Calculated properties

Crystal  Symmetry  System  Method  Remark  Result
SiH3N(CH3)2 on the Ni-terminated (100) surface of δ-Ni2Si (axes b < a < c) bearing 5.7 Cl atoms per nm²  -  slab cell with a surface area of 1.05 nm²  RPBE//rev-vdW-DF2  the same calculation in rev-vdW-DF2 missed its lab check on clean surfaces; the layer rearranges into a higher form than its reference, and a lower one may exist; it may split as it lands  adsorption energy, with more negative values meaning stronger binding -0.55 eV
HfZrO4  Pc  V_O–Sr_Hf complex, polar orthorhombic phase, Hf and Zr in alternate (001) planes, charge -1, spin 1/2, on the O site with 2 Hf and 1 Zr at a mean 2.11 Å, about C1 symmetry, nucleus: Zr with 6 O at 2.03 to 2.24 Å, with the most spin  hybrid DFT (HSE06)  -  atomic f spin population ρf (PAW sphere) 0.001 electrons
amorphous oxide of In and Ga in the atomic ratio 1:1  -  Ga atom (bonded to 4 O; 3.51 Å from the defect) at an O vacancy with one H 3.7 Å away (charge -1; as H on metal; the missing O was bonded to 1 In and 2 Ga; the metals nearest to the vacant site are In at 1.5 Å, In at 2.0 Å, In at 2.4 Å, In at 3.3 Å and Ga at 3.3 Å)  HSE06 on r²SCAN geometries  such values missed their lab check; a learned potential made the glass; it may ionize in a larger cell; metals trap two of the electrons, and in HSE06 such forms are almost never as stable as charge +1  ⁷¹Ga quadrupolar coupling constant C_Q 16.5 MHz
a bilayer of PtSSe (Se-Pt-S from the bottom) on ZrS2 in AbC BaC stacking  -  sites lettered from the bottom, anions in capitals, strained to a common lattice  rev-vdW-DF2 with spin-orbit coupling  not checked against measurements; rough, as the gap is nearly or fully closed  E_VBM relative to the top-surface vacuum level, at k = Γ + 0.41(K − Γ) -6.436 eV; layer 1 contribution to the VBM (layers counted from the bottom) 1 %; layer 2 contribution to the VBM (layers counted from the bottom) 99 %; M-valley conduction band edge Ec relative to the vacuum level on the upper side -6.294 eV; proportion of the conduction-band-edge state localised in layer 1 from the bottom 99 %; proportion of the conduction-band-edge state localised in layer 2 from the bottom 1 %
subsurface interstitial F under the Ni/Si-terminated NiSi(010) surface  -  axes b < a < c, 1.7 F atoms/nm², most stable site 2.15 to 4.3 Å deep  rev-vdW-DF2  -  largest host-lattice atomic displacement u_max 0.86 angstrom; host-lattice strain energy 2.59 eV
amorphous Ga2O3  -  O atom (neighbours Ga at 1.81 Å (which has 4 O), Ga at 1.89 Å (5 O), Ga at 1.94 Å (5 O)), defect-free, quenched sample 5  HSE06 ΔSCF on r²SCAN geometries  not checked against measurements; a learned potential made the glass  oxygen 1s core-level binding energy minus its mean value in the film without defects -0.72 eV
YAl  Cmcm  random distribution of Al on the Y sublattice, 6.2 defects per 100 lattice sites, i.e. 12% of the Y sublattice  DFT-PBEsol  even the perfect host changes shape in PBEsol, so it may not keep this structure; the lattice partly rebuilt itself on relaxing; a cell changed shape, which a film might not allow  d_min(Y–Y) 3.19 angstrom; d_min(Y–Al) 2.90 angstrom; d_min(Al–Al) 2.56 angstrom
Co(CO)* → Co* + CO* step on silicon-terminated CoSi2(111)  -  -  harmonic transition-state theory on r²SCAN+rVV10//rev-vdW-DF2  the same calculation in rev-vdW-DF2 missed its lab check on barriers; the barrier may be too low, as DFT didn't follow the whole path  log10 of the rate constant of the forward reaction in s⁻¹ at 200 °C -1.9; log10 of the rate constant of the forward reaction in s⁻¹ at 300 °C 0.6; log10 of the rate constant of the forward reaction in s⁻¹ at 400 °C 2.4; base-10 logarithm of the per-site reverse rate constant in s⁻¹ at 300 °C and unit coverages 2.7
α-Al2O3  R-3c  V_O–Zn_Al complex, charge +2, spin 1/2, about C1 symmetry, nucleus: O with 4 Al at 1.86 to 1.98 Å, 5.9 Å from the atom with the most spin  PBEsol on HSE06 geometries  -  ¹⁷O A_iso -3.37 MHz; anisotropic ¹⁷O hyperfine coupling constant b (A∥ = a + 2b) -5.70 MHz; ¹⁷O quadrupolar coupling constant CQ 2.20 MHz; Voronoi spin population of the atom 0.035 electrons
bare AlN(10-10)  -  ordered monolayer of the amine C12H27N (R-NH2 → RNH2*, R = dodecyl), 3.24 molecules per nm², 1 per cell  optB88-vdW on rev-vdW-DF2 geometries  not checked against measurements; protons moved, so the layer isn't quite the equation's product  grafting energy per molecule from the vapour onto the ungrafted surface (favourable when negative) -3.85 eV
m-ZrO2  -  Ta_Zr–La_Zr complex, charge +1, spin 1/2, about C1 symmetry, nucleus: Zr with 7 O at 2.01 to 2.71 Å, 2.71 Å from the atom with the most spin  DD-PBE0 on HSE06 geometries  not checked against measurements; a lower, rearranged state exists; the sign means little, as η is near 1  ⁹¹Zr nuclear quadrupole coupling constant (NQCC) -26.1 MHz
adsorbate-free Rh(111)  -  C atom (in C5H5; bonded to H and 2 C, and to Rh of the surface; one of 5 alike) of reacted RuCp2 (split into C5H5Ru (on Rh) and C5H5 (on Rh)), at a coverage of 1.01/nm²  RPBE ΔSCF on r²SCAN+rVV10 geometries  not checked against measurements; other products may be lower  work-function-corrected C 1s BE shift (adsorbate-free surface Φ added) relative to C bonded to H, 2 C and Ru in gas-phase Ru(C5H5)2 -0.85 eV
gaseous IrClBr2  -  name: dibromochloroiridium  G0W0@ωB97X-D3(BJ)//ωB97X-D3(BJ)  not checked against measurements  ionisation energy of occupied level 13, counted from the highest, degenerate levels grouped 12.4 eV; ionisation energy of occupied level 14, counted from the highest, degenerate levels grouped 12.5 eV; ionisation energy of occupied level 15, counted from the highest, degenerate levels grouped 12.5 eV; ionisation energy of occupied level 16, counted from the highest, degenerate levels grouped 13.4 eV; ionisation energy of occupied level 17, counted from the highest, degenerate levels grouped 13.4 eV; ionisation energy of occupied level 18, counted from the highest, degenerate levels grouped 13.7 eV
amorphous oxide of In and Zn in the atomic ratio 1:3  -  O atom (bonded to 1 In and 4 Zn; 3.63 Å from the defect) at interstitial H (charge -1; as H on metal; nearest metals Zn at 1.6 Å, Zn at 1.9 Å, In at 2.2 Å, Zn at 3.0 Å and Zn at 3.1 Å)  DFT (r2SCAN)  such values missed their lab check; a learned potential made the glass; usually not the lowest form at this charge  NQCC C_Q for ¹⁷O 2.15 MHz; asymmetry ηQ of the quadrupole coupling tensor 0.16
a 3-atom Co cluster on α-cristobalite SiO2(101) with 4.9 single silanols per nm²  -  unreacted with the surface  DFT-PBEsol  the same calculation in r2SCAN+rVV10 missed its lab check; may include a change of the surface itself; rests on an intact structure that is metastable against reacting with the surface  energy difference between heaped or upright and flat-lying structures (former minus latter) -0.14 eV
ferroelectric Pca2_1 ZrO2(001) film sandwiched between Mo(110) electrodes under short-circuit conditions  -  8 cation planes thick, bcc Mo strained to fit the film, abrupt single-domain model, polarization counted from cubic fluorite, with 1 O removed for each outermost cation at its top interface  RPBE on r²SCAN+rVV10 geometries  not checked against measurements  difference in average electron barrier height of the two interfaces (polarization up minus down) -0.39 eV
t-HfO2:Ba (P42/nmc) with 6.25% Ba on the cation sublattice and 3.12% charge-compensating V_O on the O sublattice  -  -2% biaxial strain relative to the polar phase's (001) plane, lowest-energy orientation for this phase, one Hf30Ba2O62 SQS cell  r²SCAN+rVV10  not checked against measurements; the tetragonal cell is distorted, and is tetragonal only on average  mean electronic dielectric constant 4.68
Ni(EtCp)2 adsorbed on Al/Ni-terminated NiAl(110) precovered with 2.4 (EtCp) per nm²  -  slab cell with a surface area of 1.64 nm²  RPBE//rev-vdW-DF2  the same calculation in rev-vdW-DF2 missed its lab check on clean surfaces; the search may have missed a lower arrangement of the layer  adsorption energy, with more negative values meaning stronger binding 0.66 eV; ΔE_ads relative to the clean surface (positive = weaker adsorption) 0.48 eV
Al(C2H5)3 adsorbed on Al-terminated θ-CuAl2(001) precovered with 3.3 (Cp) per nm²  -  slab cell with a surface area of 1.83 nm²  r²SCAN+rVV10//rev-vdW-DF2  the same calculation in rev-vdW-DF2 missed its lab check on clean surfaces; the clean surface's cell may differ in width; it binds differently on the clean surface  ΔE_ads relative to the clean surface (positive = weaker adsorption) 0.25 eV
ScAl  Pm-3m  point defect La_Sc  DFT (r2SCAN)  not checked against measurements; may not be converged with the cell's size  dissolution energy of La with elemental bulk La and Sc as reference states 0.95 eV
interstitial H in amorphous In-Hf oxide (In:Hf = 5:1)  -  mean over samples  HISS  a learned potential made the glass; not checked against measurements; some of its traps are shallow in r2SCAN, and may ionise in a larger cell  CTL (+1/-1) depth from the CBM, most stable site at each charge -0.36 eV
a-InGaZnO4 (low density, 5.24 g/cc)  -  In atom (bonded to 6 O; to 5 O without the defect; 2.60 Å from the defect) at interstitial H (charge +1; as a hydroxyl; nearest metals Ga at 2.4 Å, In at 2.6 Å, Zn at 2.7 Å, Ga at 2.9 Å and Zn at 3.4 Å)  DFT (r2SCAN)  not checked against measurements; a learned potential made the glass; without the cell's charged background, about 0.2 eV higher per unit of positive charge; with the core hole its sign may differ  initial-state contribution to the In 1s binding energy shift from the average over In atoms in the defect-free film 0.19 eV; initial-state ΔBE(In 1s) vs. the same atom without the defect 0.33 eV
Ni3Al  Pm-3m  chemical (antisite) disorder, long-range order 0.90, with 1 for full order and 0 for random, initialized ferromagnetically, frozen ions, averaged over directions, 1/ρ = 1/ρ↑ + 1/ρ↓  r²SCAN + Kubo-Greenwood on PBEsol geometries  not checked against measurements; the extrapolation to zero broadening is over 20% unsure; spin mixing could raise it; spin-orbit coupling, which is left out, would probably raise it; functionals differ widely on it; any ferromagnetism of this host is weak, and may not be real; this functional tends to overestimate metals' moments  residual electrical resistivity 32.6 micro-ohm cm
(CH3)3CNH2* → (CH3)3CNH* + H* on Al-terminated Al3Ta(110) with 17.2 Al/nm² preadsorbed  -  slab cell with a surface area of 1.4 nm²  RPBE//rev-vdW-DF2  not checked against measurements  reaction energy for separately adsorbed reactants and products -0.07 eV
bare TiN(111), ending in Ti  -  surface Ti atom (bonded to 3 N, and to O of the adsorbate; level with the adsorbate-free surface's top heavy atom; one of 6 alike) beside reacted RuO4 (split into Ru (on Ti) and 4 × O (on Ti)), coverage 1.08 per nm²  PBEsol ΔSCF on r²SCAN+rVV10 geometries  its lab check passed, but had no case like this; its calibration, in a metal, may not carry over; other products may be lower  Ti 2p3/2 BE (vs. EF, one-point calibration to experiment) 454.45 eV
amorphous In-Ga oxide (In:Ga = 1:5)  -  O atom (neighbours Ga at 1.85 Å (which has 4 O), Ga at 1.93 Å (5 O), Ga at 1.99 Å (4 O); 2.76 Å from the defect) at an O vacancy holding one H (charge 0; as H on metal; the missing O was bonded to 3 Ga; nearest metals Ga at 1.8 Å, Ga at 2.1 Å, Ga at 2.1 Å, In at 3.2 Å and Ga at 3.4 Å)  HSE06 on r²SCAN geometries  a learned potential made the glass; it may ionize in a larger cell; this form is never the stable one in HSE06  spin-up minus spin-down s-electron count in the atomic PAW sphere 0.009 electrons; np↑ − np↓ within the atomic PAW sphere 0.027 electrons
Sc in place of one Co atom 0.2 Å below the Al/Co-terminated CoAl(110) surface  -  Sc relaxes off the site  rev-vdW-DF2  -  height h of Sc above the top atoms of the bare surface 0.74 angstrom; distance of Sc from the ideal lattice position 0.94 angstrom; shortest d(Sc–Al) 2.72 angstrom; shortest d(Sc–Co) 2.89 angstrom; Bader charge on Sc 1.18 e; largest host-lattice atomic displacement u_max 0.20 angstrom
thermal ALD of Ru on Ru(0001) from RuOF4, then B2H6  -  doses: 10 Pa for 2 s then 100 Pa for 10 s, with 5 s purges  a mean-field microkinetic model on RPBE//rev-vdW-DF2 (worse than guessing on published processes)  this model missed its lab check  lower bound of the atomic layer deposition temperature window, scanned over 50–400 °C 325 °C; atomic layer deposition window, upper temperature (scanned 50–400 °C) 400 °C
O vacancy near the amorphous SiO2/β-Ga2O3(-201) interface  -  6.1 Å into the β-Ga2O3 from interface 2, at a site bonded to 4 Ga, Fermi level at the VBM of β-Ga2O3, against O2 molecules  HISS  one site in one model; not converged with the cell's size; an unsure charge correction; not checked against measurements  formation energy of the defect with charge q = +2 -2.59 eV
ZnO  P63mc  wurtzite phase, under uniaxial tensile stress in the [10-11] direction  DFT-PBEsol  -  true tensile stress at 1% strain 1.03 GPa; true tensile stress at 2.5% strain 2.72 GPa; true tensile stress at 5% strain 5.66 GPa; true tensile stress at 7.5% strain 8.78 GPa; true tensile stress at 10% strain 12.0 GPa; true tensile stress at 12.5% strain 15.2 GPa
h-BN  P63/mmc  B on N's site next to Si on B's site, at the measured lattice, charge 0, spin 1/2, about Cs symmetry, nucleus: B with 2 B at 1.61 Å and 1 Si at 1.76 Å, part of the defect and with the most spin  PBEsol on HSE06 geometries  -  ¹¹B Fermi contact term A_iso 237 MHz; dipolar hyperfine coupling T of ¹¹B (A∥ = a_iso + 2T) 20.9 MHz; CQ(¹¹B) 3.33 MHz; Voronoi spin population of the atom 0.441 electrons
RuAl  Pm-3m  vacancy-mediated migration of K, Al-site substitutional–vacancy pair, vacancy also on the Al site  RPBE on r²SCAN geometries  not checked against measurements; a structure wasn't relaxed in its final electronic state; a lower path may be missing; activation energies built on it missed their lab check  Em (3D) 3.21 eV; highest transition-state energy among the impurity hops, referenced to the ground-state impurity–vacancy complex 3.21 eV